DFT results

We ran r²SCAN+rVV10 on Y6SnTe2Se3 (C2/m, No. 12) and found that its density of electronic states at εF is 0.39 per eV per atom.
When LaCo2Ga2 (P4/nmm, No. 129) is calculated with r2SCAN, the cell volume per atom is 18 Å³ per atom.
When Cs2SiH4F2 (C2/m, No. 12) is calculated with r2SCAN, the Si–H nearest-neighbor distance is 1.58 Å, the Si–F nearest-neighbor distance is 1.78 Å and the Cs–H nearest-neighbor distance is 3.01 Å.
We ran r2SCAN on Tl2AgAlF6 (Fm-3m, No. 225) and found that its occupation n_6s per Tl atom is 1.9, its VBM-referenced center of mass of the occupied Tl 6s partial DOS is -2.62 eV, its occupation n_6p per Tl atom is 0.4, its VBM-referenced center of mass of the occupied Tl 6p partial DOS is -3.90 eV, its occupation n_4d per Ag atom is 9.9 and its VBM-referenced center of mass of the occupied Ag 4d partial DOS is -0.62 eV.
When Ni2Pt (C2/m, No. 12) is calculated with r2SCAN, the magnitude of the spin contribution to the nickel magnetic moment in the presence of SOC is 0.92 μ_B, the magnitude of the spin contribution to the platinum magnetic moment in the presence of SOC is 0.38 μ_B and the net spin moment with SOC is 2.06 μB per formula unit.
We ran r2SCAN on CrCo5Ir6 (Immm, No. 71) and found that its magnetisation μ0M is 0.81 T and its spin polarisation at the Fermi level is -26 %.
We ran r2SCAN on Li16Ta2ON8 (R-3, No. 148) and found that its principal EFG component Vzz at the Ta site is 2.56 ×10²¹ V/m², its η of the EFG at Ta is 0.00, its magnitude of e²qQ/h at the Ta site is 197 MHz, its highest Ta NQR frequency is 42.1 MHz, its principal EFG component Vzz at the O site is -0.83 ×10²¹ V/m² and its η of the EFG at O is 0.00.
We ran r2SCAN on Ti5WIn2 (I4/mmm, No. 139) and found that its resistivity–mean free path product along the worst axis is 39.6 ×10⁻¹⁶ Ω m².
When Ca6Rh2Pt (Immm, No. 71) is calculated with r2SCAN, the average volume of calcium atoms by Bader partitioning is 17.3 Å3, the average volume of rhodium atoms by Bader partitioning is 41.2 Å3 and the average volume of platinum atoms by Bader partitioning is 49.4 Å3.
We ran r2SCAN on YBiMg2O6 (R3, No. 146) and found that its calculated minimum direct band gap with spin-orbit coupling is 2.56 eV.
We ran r2SCAN on scandium tellurate (P321, No. 150) and found that its shear modulus is 73.1 GPa, its Young's modulus is 191 GPa, its lateral contraction ratio ν is 0.31, its ρ_calc is 4.88 g/cm3, its bulk modulus of elasticity is 167 GPa and its universal elastic anisotropy index is 0.15.
We ran r2SCAN on MgNi2Ga2 (P-3m1, No. 164) and found that its cell volume per atom is 14 Å³ per atom.
We ran r2SCAN on CaFe2Al3 (Cmcm, No. 63) and found that its density of electronic states at εF is 0.42 per eV per atom.
We ran r2SCAN on VMnRh2 (P4/mmm) and found that its Im ε_inter at ħω = 3 eV is 24 and its Im ε_inter at ħω = 5 eV is 7.4.
When Na4U3RuN8 (R-3m) is calculated with r2SCAN, the effective mass of electrons in the (001) plane is 1.8 m₀ and the electron effective mass along the c axis is 6.7 m₀.
When La2Ru2Si2B (C2/m, No. 12) is calculated with r2SCAN, the CIELAB lightness L* is 73, the a* is -3, the CIE 1976 b* coordinate is 2 and the C*ab is 3.
We ran r2SCAN on Sc6GeSb2Se3 (C2/m, No. 12) and found that its shear modulus is 48.6 GPa, its Young's modulus is 120 GPa, its lateral contraction ratio ν is 0.24, its ρ_calc is 5.11 g/cm3, its bulk modulus of elasticity is 76.0 GPa and its universal elastic anisotropy index is 0.41.
When Ni2Pt8Cu (C2/m, No. 12) is calculated with r2SCAN, the magnitude of the spin contribution to the nickel magnetic moment in the presence of SOC is 1.04 μ_B, the magnitude of the spin contribution to the platinum magnetic moment in the presence of SOC is 0.20 μ_B and the net spin moment with SOC is 3.51 μB per formula unit.
When Sc2NiPtBi2 (Pm, No. 6) is calculated with r2SCAN, the cell volume per atom is 21 Å³ per atom.
When Mg8Au2Al (Imm2) is calculated with r2SCAN, the Im ε_inter at ħω = 0.5 eV is 94, the Im ε_inter at ħω = 0.75 eV is 39, the Im ε_inter at ħω = 1 eV is 21, the Im ε_inter at ħω = 1.25 eV is 21, the Im ε_inter at ħω = 1.5 eV is 35 and the Im ε_inter at ħω = 2 eV is 31.
We ran r2SCAN on ScMo2 (Fd-3m) and found that its C11 is 227 GPa, its C12 is 138 GPa and its C44 is 59.9 GPa.
When Mg6FeVO8 (Cmmm, No. 65) is calculated with r²SCAN+U, the CBM effective mass is 7.00 m₀.
We ran r²SCAN with spin–orbit coupling on BiGa2BO6 (C2/c) and found that its spin-splitting energy ΔE (VB) is 0.00 meV, its valence-band spin-splitting constant is 0.00 eV Å, its spin splitting ΔCB is 0.00 meV and its spin-splitting parameter α of the conduction band is 0.00 eV Å.
We ran r2SCAN on FeCo5In4 (P4/mmm, No. 123) and found that its magnetisation μ0M is 0.46 T and its spin polarisation at the Fermi level is 11 %.
When Gd3Lu13O24 (C2, No. 5) is calculated with r2SCAN, the cell volume per atom is 14 Å³ per atom.
We ran r²SCAN with spin–orbit coupling on cadmium germanium nitride (Pna2_1, No. 33) and found that its spin-splitting energy ΔE (VB) is 0.00 meV and its spin splitting ΔCB is 0.00 meV.
We ran r²SCAN+U on Cr2TiO4 (I4_1/amd, No. 141) and found that its CBM effective mass is 1.90 m₀.
We ran r2SCAN on YMg2ZnSn2 (Pmc2_1, No. 26) and found that its Zn–Sn nearest-neighbor distance is 2.75 Å, its Mg–Sn nearest-neighbor distance is 2.85 Å and its Y–Sn nearest-neighbor distance is 3.07 Å.
We ran r²SCAN+U on Cs2MgVF6 (Fm-3m, No. 225) and found that its Mg–F nearest-neighbor distance is 2.07 Å, its V–F nearest-neighbor distance is 2.16 Å and its Cs–F nearest-neighbor distance is 2.99 Å.
When KSeCN (P21/c) is calculated with r²SCAN+rVV10, the bulk modulus of elasticity is 12.9 GPa.
When ordered Rb2Se0.5S0.5 (R-3m, No. 166) is calculated with r²SCAN+rVV10, the average volume of rubidium atoms by Bader partitioning is 31.1 Å3, the average volume of selenium atoms by Bader partitioning is 52.3 Å3 and the average volume of sulfur atoms by Bader partitioning is 46.6 Å3.
When BaYF5 (C2/c, No. 15) is calculated with GW (G0W0@r²SCAN), the calculated energy gap is 11.6 eV.